Relaxed structures from a DFT study of interstitial W at the perfect screw dislocation in Si (Fd-3m)

They can include metastable forms and reference structures, such as a clean host or a free molecule. Learned potentials proposed many of the starting structures, and made any amorphous part.

The defect in the dipole's cell (Si576W, charge -2), relaxed in r2SCAN:
577
Lattice="20.3435 -18.8596 1.9249 19.8426 18.8596 -1.9245 0 0 15.3992" pbc="T T T"
Si 28.884 9.832 -0.913
Si 13.285 8.969 -0.714
Si 26.642 9.106 -0.705
Si 13.279 6.616 -0.64
Si 15.505 9.777 -0.582
Si 15.508 12.132 -0.57
Si 24.412 13.017 -0.572
Si 17.754 5.891 -0.472
Si 24.42 5.94 -0.509
Si 19.975 6.691 -0.452
Si 19.969 9.047 -0.499
Si 22.193 9.85 -0.531
Si 22.189 12.208 -0.484
Si 17.724 12.941 -0.459
Si 24.415 3.584 -0.366
Si 22.211 2.775 -0.282
Si 17.781 3.534 -0.326
Si 17.705 15.297 -0.329
Si 19.917 16.11 -0.297
Si 13.567 -0.452 0.047
Si 15.727 0.369 -0.034
Si 39.09 0.393 0.003
Si 19.855 18.46 -0.039
Si 5.611 0.441 0.091
Si 28.755 0.559 0.242
Si 24.63 -3.505 0.382
Si 13.503 -2.813 0.363
Si 5.492 2.786 0.368
Si 34.525 3.468 0.414
Si 26.849 -2.698 0.515
Si 32.299 2.656 0.564
Si 7.721 3.511 0.612
Si 11.307 -6.025 0.733
Si 11.32 -3.705 0.652
Si 7.71 5.885 0.703
Si 29.147 -6.68 0.82
Si 30.018 6.657 0.898
Si 9.925 6.653 1.044
Si 9.924 9.014 0.959
Si 30.02 9.018 0.954
Si 9.052 -6.675 1.069
Si 31.385 -5.968 1.14
Si 31.399 -3.626 1.193
Si 27.756 6.013 1.187
Si 12.164 9.747 1.176
Si 12.203 2.683 1.349
Si 27.75 3.691 1.257
Si 14.406 5.855 1.338
Si 25.534 9.882 1.256
Si 25.539 12.237 1.313
Si 14.393 12.884 1.347
Si 6.77 -2.669 1.389
Si 16.627 6.659 1.431
Si 23.311 6.718 1.423
Si 16.621 9.017 1.374
Si 23.312 9.076 1.383
Si 18.845 9.814 1.426
Si 4.547 -3.482 1.502
Si 33.604 -2.807 1.467
Si 25.562 2.799 1.545
Si 14.421 3.495 1.489
Si 21.091 5.914 1.487
Si 18.837 12.17 1.465
Si 21.057 12.974 1.463
Si 10.289 -0.55 1.608
Si 18.896 2.744 1.639
Si 21.104 3.558 1.625
Si 21.031 15.327 1.602
Si 33.576 -0.457 1.745
Si 25.497 0.436 1.844
Si 23.327 -0.376 1.914
Si 2.203 0.419 1.914
Si 12.407 0.357 1.883
Si 18.959 0.391 1.903
Si 35.772 0.358 1.908
Si 16.761 -0.431 1.954
Si 6.69 -0.34 2.036
Si 19.164 -16.117 2.191
Si 21.374 -15.304 2.21
Si 21.27 -3.539 2.205
Si 16.824 -2.786 2.188
Si 23.479 -2.72 2.245
Si 21.347 -12.95 2.342
Si 19.083 -6.704 2.342
Si 21.3 -5.894 2.347
Si 14.614 -3.595 2.296
Si 35.658 2.698 2.29
Si 4.359 3.575 2.292
Si 16.878 -12.227 2.39
Si 23.564 -12.149 2.412
Si 16.871 -9.869 2.437
Si 23.561 -9.792 2.441
Si 19.092 -9.061 2.388
Si 14.628 -5.951 2.43
Si 14.653 -13.031 2.492
Si 25.782 -6.634 2.501
Si 28.021 -3.51 2.541
Si 10.158 -2.775 2.521
Si 12.414 -9.103 2.647
Si 25.779 -8.987 2.571
Si 12.415 -6.754 2.645
Si 28.017 -5.873 2.678
Si 28.767 0.586 2.706
Si 8.818 2.872 2.658
Si 31.181 3.461 2.655
Si 31.153 5.826 2.755
Si 8.72 0.565 2.938
Si 28.909 9.794 2.948
Si 11.059 5.858 3.04
Si 32.517 -6.772 3.081
Si 7.939 -5.869 3.064
Si 30.266 -2.864 3.067
Si 28.914 2.88 3.089
Si 26.655 9.097 3.149
Si 7.951 -3.499 3.171
Si 11.063 3.49 3.184
Si 13.283 6.645 3.226
Si 26.652 6.754 3.156
Si 13.277 9.009 3.159
Si 24.438 5.936 3.338
Si 15.502 9.797 3.287
Si 22.188 9.846 3.321
Si 15.496 12.154 3.311
Si 24.407 13.007 3.278
Si 34.735 -3.635 3.366
Si 17.749 5.88 3.384
Si 19.969 6.685 3.401
Si 19.966 9.041 3.354
Si 22.185 12.203 3.366
Si 17.719 12.949 3.399
Si 36.93 -2.785 3.538
Si 3.399 -2.714 3.486
Si 15.556 2.703 3.474
Si 17.769 3.521 3.527
Si 24.45 3.578 3.469
Si 17.697 15.304 3.532
Si 22.235 2.775 3.562
Si 19.911 16.114 3.561
Si 30.441 -0.625 3.733
Si 26.773 -0.331 3.715
Si 32.554 0.351 3.733
Si 3.253 -0.373 3.824
Si 20.078 -0.401 3.848
Si 36.881 -0.433 3.814
Si 15.598 0.358 3.833
Si 22.259 0.422 3.814
Si 39.088 0.382 3.848
Si 19.854 18.464 3.833
Si 13.376 -0.461 3.935
Si 5.417 0.441 3.902
Si 22.491 -16.092 4.113
Si 17.945 -3.575 4.127
Si 20.153 -2.754 4.1
Si 18.031 -15.351 4.153
Si 24.636 -3.483 4.224
Si 13.488 -2.808 4.216
Si 5.479 2.801 4.214
Si 18.002 -12.995 4.296
Si 24.684 -12.931 4.34
Si 20.222 -12.185 4.278
Si 20.216 -9.827 4.316
Si 15.751 -6.739 4.343
Si 22.433 -6.659 4.296
Si 17.967 -5.931 4.262
Si 26.857 -2.663 4.331
Si 34.516 3.434 4.297
Si 15.753 -9.097 4.381
Si 22.438 -9.019 4.351
Si 24.655 -5.848 4.383
Si 13.54 -12.264 4.475
Si 26.907 -12.15 4.505
Si 13.537 -9.909 4.526
Si 26.905 -9.796 4.514
Si 11.259 -3.536 4.468
Si 32.296 2.625 4.515
Si 7.662 3.692 4.496
Si 11.268 -5.913 4.572
Si 7.672 6.013 4.568
Si 29.135 -6.69 4.671
Si 29.134 -9.044 4.751
Si 30.068 6.557 4.799
Si 30.04 8.947 4.816
Si 9.929 9.044 4.812
Si 9.058 -6.692 4.927
Si 9.923 6.683 4.89
Si 31.389 -6.028 4.975
Si 31.387 -3.714 5.009
Si 27.792 5.941 5.022
Si 27.795 3.603 5.081
Si 12.154 9.81 5.054
Si 25.534 9.869 5.106
Si 6.776 -2.691 5.209
Si 12.212 2.652 5.228
Si 14.406 5.84 5.189
Si 16.622 9.015 5.228
Si 23.312 9.069 5.23
Si 25.532 12.224 5.165
Si 14.377 12.95 5.23
Si 4.553 -3.496 5.345
Si 33.601 -2.902 5.272
Si 14.428 3.476 5.345
Si 21.096 5.91 5.333
Si 16.626 6.654 5.285
Si 23.315 6.711 5.266
Si 18.847 9.815 5.277
Si 18.843 12.172 5.315
Si 21.064 12.979 5.314
Si 25.59 2.792 5.388
Si 21.043 15.336 5.449
Si 8.696 0.536 5.458
Si 18.902 2.741 5.483
Si 21.114 3.553 5.466
Si 33.657 -0.588 5.552
Si 25.633 0.436 5.642
Si 6.578 -0.367 5.738
Si 23.419 -0.367 5.735
Si 18.964 0.387 5.731
Si 16.776 -0.437 5.759
Si 2.214 0.422 5.809
Si 35.783 0.352 5.787
Si 12.297 0.325 5.88
Si 16.82 -2.789 6.029
Si 19.147 -16.13 6.052
Si 21.363 -15.319 6.061
Si 14.612 -3.605 6.141
Si 21.285 -3.532 6.057
Si 23.5 -2.711 6.097
Si 30.193 -0.615 6.064
Si 4.364 3.583 6.144
Si 21.345 -12.963 6.193
Si 16.867 -12.239 6.249
Si 19.089 -9.063 6.242
Si 19.086 -6.704 6.196
Si 21.305 -5.89 6.199
Si 35.606 2.684 6.21
Si 23.565 -12.157 6.263
Si 16.869 -9.878 6.293
Si 23.558 -9.802 6.291
Si 25.775 -6.657 6.346
Si 14.628 -5.962 6.273
Si 14.648 -13.059 6.366
Si 25.784 -9.016 6.415
Si 12.407 -6.755 6.449
Si 27.983 -3.512 6.365
Si 8.824 2.761 6.363
Si 12.411 -9.116 6.476
Si 27.996 -5.869 6.523
Si 10.165 -2.886 6.511
Si 31.189 5.643 6.666
Si 30.208 -2.827 6.803
Si 10.267 -0.579 6.787
Si 28.895 9.803 6.764
Si 7.921 -5.867 6.907
Si 31.323 3.168 6.857
Si 11.042 5.857 6.879
Si 32.493 -6.685 6.98
Si 7.918 -3.5 7.04
Si 28.935 2.864 6.963
Si 11.03 3.488 7.004
Si 26.664 6.709 6.988
Si 13.28 8.988 6.991
Si 26.66 9.062 6.986
Si 32.121 0.3 7.083
Si 13.276 6.629 7.064
Si 15.499 9.798 7.133
Si 24.414 13.014 7.131
Si 17.76 5.884 7.233
Si 24.441 5.927 7.179
Si 19.979 6.688 7.249
Si 19.973 9.045 7.203
Si 22.195 9.848 7.169
Si 15.496 12.16 7.155
Si 22.191 12.207 7.216
Si 17.721 12.947 7.246
Si 34.696 -3.55 7.26
Si 3.418 -2.711 7.329
Si 28.663 0.572 7.273
Si 15.578 2.707 7.329
Si 24.454 3.571 7.307
Si 36.921 -2.77 7.4
Si 22.24 2.768 7.404
Si 17.786 3.528 7.377
Si 17.703 15.302 7.375
Si 19.917 16.114 7.405
Si 22.289 0.414 7.638
Si 13.568 -0.456 7.749
Si 3.384 -0.368 7.684
Si 20.08 -0.402 7.688
Si 26.62 -0.387 7.67
Si 36.887 -0.423 7.686
Si 15.73 0.364 7.669
Si 39.075 0.394 7.701
Si 19.861 18.466 7.653
Si 5.606 0.449 7.785
Si 20.151 -2.755 7.947
Si 22.497 -16.084 7.968
Si 17.992 -15.371 8.012
Si 17.94 -3.572 7.974
Si 17.993 -13.014 8.15
Si 20.212 -12.195 8.125
Si 22.431 -6.667 8.147
Si 17.958 -5.93 8.111
Si 24.641 -3.502 8.082
Si 13.502 -2.816 8.063
Si 5.491 2.794 8.062
Si 24.695 -12.92 8.198
Si 20.212 -9.837 8.165
Si 15.742 -9.107 8.234
Si 22.433 -9.024 8.2
Si 15.742 -6.746 8.195
Si 24.652 -5.86 8.231
Si 26.864 -2.697 8.212
Si 34.267 3.28 8.18
Si 13.52 -12.29 8.347
Si 7.722 3.521 8.308
Si 26.91 -12.111 8.402
Si 13.522 -9.915 8.377
Si 26.916 -9.757 8.391
Si 11.306 -6.03 8.431
Si 11.318 -3.71 8.35
Si 7.715 5.898 8.4
Si 29.153 -6.62 8.52
Si 29.151 -8.994 8.605
Si 30.032 6.641 8.577
Si 30.015 9.002 8.635
Si 9.928 6.675 8.739
Si 9.929 9.044 8.653
Si 9.055 -6.697 8.754
Si 31.356 -5.777 8.835
Si 31.329 -3.355 8.902
W 32.189 1.841 8.861
Si 27.783 5.942 8.89
Si 12.158 9.814 8.857
Si 25.546 9.854 8.948
Si 12.204 2.682 9.047
Si 27.777 3.6 8.956
Si 14.408 5.851 9.031
Si 25.545 12.217 9.006
Si 14.364 13.012 9.033
Si 6.769 -2.663 9.084
Si 33.558 -2.572 9.109
Si 30.074 0.757 9.079
Si 16.628 6.658 9.129
Si 23.322 6.707 9.112
Si 16.623 9.017 9.071
Si 23.319 9.066 9.077
Si 18.847 9.814 9.124
Si 4.549 -3.482 9.203
Si 25.572 2.798 9.241
Si 14.423 3.492 9.185
Si 21.101 5.907 9.181
Si 18.84 12.17 9.163
Si 21.059 12.974 9.162
Si 10.288 -0.552 9.307
Si 18.91 2.738 9.333
Si 21.122 3.55 9.313
Si 21.035 15.328 9.3
Si 33.607 -0.167 9.407
Si 23.368 -0.377 9.614
Si 2.207 0.424 9.608
Si 12.405 0.356 9.582
Si 18.977 0.386 9.6
Si 25.546 0.448 9.553
Si 16.774 -0.434 9.652
Si 6.686 -0.336 9.73
Si 35.847 0.409 9.674
Si 19.163 -16.114 9.89
Si 21.372 -15.303 9.906
Si 21.276 -3.541 9.905
Si 16.826 -2.789 9.885
Si 23.489 -2.722 9.947
Si 21.349 -12.947 10.04
Si 19.079 -6.716 10.041
Si 21.297 -5.899 10.047
Si 14.616 -3.599 9.993
Si 35.681 2.75 9.956
Si 4.364 3.581 9.989
Si 16.831 -12.281 10.096
Si 23.567 -12.141 10.11
Si 16.855 -9.91 10.139
Si 23.568 -9.782 10.14
Si 19.076 -9.079 10.089
Si 14.626 -5.955 10.127
Si 14.619 -13.178 10.205
Si 25.794 -6.608 10.204
Si 10.156 -2.776 10.217
Si 12.409 -9.113 10.339
Si 25.788 -8.966 10.271
Si 12.414 -6.762 10.341
Si 28.046 -3.446 10.27
Si 31.037 3.584 10.315
Si 28.03 -5.822 10.387
Si 8.816 2.874 10.354
Si 31.112 5.903 10.488
Si 8.717 0.567 10.633
Si 28.894 9.817 10.618
Si 7.937 -5.871 10.746
Si 11.06 5.862 10.731
Si 32.501 -6.679 10.752
Si 13.277 9.017 10.826
Si 26.66 9.068 10.847
Si 7.949 -3.501 10.86
Si 30.243 -2.66 10.912
Si 11.062 3.494 10.877
Si 13.283 6.652 10.907
Si 26.661 6.709 10.855
Si 34.681 -3.462 11.042
Si 28.788 0.627 11.041
Si 28.849 2.963 10.951
Si 24.436 5.932 11.036
Si 19.97 9.039 11.048
Si 15.496 9.822 10.964
Si 22.193 9.841 11.014
Si 15.485 12.19 10.972
Si 24.411 13.003 10.969
Si 17.753 5.874 11.076
Si 19.974 6.682 11.094
Si 22.189 12.199 11.061
Si 17.719 12.953 11.091
Si 36.93 -2.757 11.234
Si 3.401 -2.713 11.184
Si 15.56 2.701 11.168
Si 17.776 3.517 11.219
Si 24.446 3.576 11.163
Si 17.699 15.306 11.219
Si 22.236 2.771 11.261
Si 19.914 16.116 11.256
Si 3.253 -0.372 11.521
Si 20.096 -0.402 11.549
Si 36.96 -0.416 11.525
Si 26.713 -0.339 11.49
Si 15.6 0.357 11.527
Si 22.285 0.418 11.516
Si 32.442 0.494 11.458
Si 19.881 18.465 11.542
Si 13.377 -0.462 11.631
Si 5.416 0.44 11.6
Si 39.144 0.399 11.559
Si 22.498 -16.086 11.807
Si 17.946 -3.574 11.825
Si 20.155 -2.754 11.799
Si 18.056 -15.333 11.856
Si 24.632 -3.483 11.939
Si 13.488 -2.808 11.911
Si 5.478 2.799 11.913
Si 18.017 -12.985 11.988
Si 24.69 -12.924 12.037
Si 20.23 -12.173 11.975
Si 20.222 -9.82 12.013
Si 15.751 -6.739 12.038
Si 22.435 -6.655 11.996
Si 17.966 -5.93 11.958
Si 34.537 3.499 11.953
Si 15.747 -9.097 12.074
Si 22.442 -9.013 12.05
Si 24.656 -5.844 12.087
Si 26.852 -2.668 12.068
Si 30.436 -0.523 12.099
Si 32.282 2.794 12.087
Si 13.524 -12.271 12.151
Si 26.912 -12.139 12.203
Si 13.533 -9.915 12.218
Si 26.914 -9.782 12.211
Si 11.258 -3.535 12.164
Si 7.661 3.69 12.194
Si 11.265 -5.912 12.264
Si 7.671 6.01 12.265
Si 29.142 -9.023 12.449
Si 29.152 -6.662 12.37
Si 29.988 6.693 12.458
Si 9.931 9.035 12.504
Si 30.005 9.041 12.511
Si 9.05 -6.678 12.613
Si 9.923 6.676 12.584
Si 31.404 -5.983 12.679
Si 31.42 -3.658 12.737
Si 12.166 9.776 12.733
Si 27.76 5.952 12.783
Si 25.531 9.872 12.794
Si 6.777 -2.696 12.905
Si 12.211 2.653 12.923
Si 27.712 3.599 12.902
Si 14.405 5.843 12.875
Si 16.621 9.017 12.904
Si 23.311 9.07 12.928
Si 25.531 12.227 12.858
Si 14.383 12.945 12.904
Si 4.555 -3.499 13.04
Si 33.594 -2.727 13.007
Si 14.429 3.478 13.036
Si 21.092 5.911 13.031
Si 16.626 6.656 12.97
Si 23.311 6.713 12.964
Si 18.847 9.814 12.97
Si 18.842 12.171 13.007
Si 21.065 12.976 13.008
Si 25.523 2.798 13.122
Si 21.044 15.332 13.144
Si 8.694 0.535 13.154
Si 18.899 2.742 13.181
Si 21.11 3.555 13.163
Si 33.662 -0.353 13.293
Si 6.577 -0.37 13.436
Si 18.963 0.388 13.424
Si 25.611 0.446 13.395
Si 16.775 -0.434 13.454
Si 23.408 -0.368 13.471
Si 2.232 0.422 13.516
Si 35.85 0.387 13.466
Si 12.297 0.325 13.575
Si 19.185 -16.113 13.74
Si 16.82 -2.786 13.725
Si 21.39 -15.307 13.762
Si 14.612 -3.6 13.838
Si 21.277 -3.531 13.759
Si 23.488 -2.713 13.806
Si 35.675 2.721 13.82
Si 4.368 3.576 13.848
Si 21.358 -12.952 13.888
Si 16.884 -12.212 13.936
Si 19.096 -9.051 13.939
Si 19.088 -6.697 13.894
Si 21.305 -5.887 13.898
Si 14.663 -13.012 14.043
Si 23.575 -12.15 13.962
Si 16.876 -9.858 13.986
Si 23.566 -9.795 13.989
Si 25.786 -6.649 14.048
Si 14.628 -5.955 13.967
Si 25.792 -9.011 14.115
Si 12.407 -6.741 14.144
Si 28.014 -3.504 14.098
Si 8.822 2.758 14.062
Si 12.404 -9.099 14.162
Si 28.013 -5.868 14.231
Si 10.165 -2.886 14.21
Si 31.114 3.485 14.178
Si 31.124 5.853 14.297
Si 10.267 -0.579 14.484
Si 30.44 -0.608 14.509
Si 32.518 -6.737 14.648
Si 7.92 -5.867 14.606
Si 30.274 -2.92 14.62
Si 11.041 5.851 14.577
Si 7.918 -3.501 14.74
Si 11.029 3.483 14.701
Si 26.625 6.766 14.699
Si 28.889 2.788 14.77
Si 34.714 -3.553 14.926
Si 3.419 -2.714 15.025
Si 15.573 2.713 15.027
Si 36.932 -2.771 15.088
Si 22.253 0.42 15.346
Si 32.473 0.352 15.257
Si 3.389 -0.372 15.391
Si 20.056 -0.4 15.39
Si 26.643 -0.374 15.395
Si 36.906 -0.423 15.368
Si 20.143 -2.752 15.648
Si 22.504 -16.085 15.672
Si 18.047 -15.335 15.697
Si 17.935 -3.568 15.674
Si 18.013 -12.982 15.836
Si 20.231 -12.178 15.821
Si 22.432 -6.664 15.845
Si 17.959 -5.924 15.81
Si 24.692 -12.928 15.898
Si 20.221 -9.824 15.861
Si 15.748 -9.089 15.927
Si 22.44 -9.02 15.898
Si 15.741 -6.732 15.892
Si 24.653 -5.863 15.931
Si 13.521 -12.24 16.011
Si 26.906 -12.128 16.102
Si 13.519 -9.876 16.069
Si 26.907 -9.779 16.09
Si 29.143 -9.039 16.304
